formula & theory & remark & energy penalty for substitutional occupancy by Ga relative to its most stable state there [eV] & energy of the Ga_Au–v_Au pair above the most favourable Ga configuration there [eV] & ΔE of the Ga interstitial or interstitialcy vs. the most stable Ga configuration there [eV] \\
\hline
GB diffusion of Ga in fcc Au, Σ9 (221)[1-10] symmetric tilt boundary & DFT-r2SCAN & this method missed its lab check & 0.00 & 0.34 & 0.14 \\